Computed values

Within PBE, molybdenum (Mo) (P6<sub>3</sub>/mmc) is found to have a D(E) averaged from about 0.2 eV below to about 0.2 eV above E<sub>F</sub> of 1.320 states/eV per atom and a mean Fermi speed of 5.089 10⁵ m/s.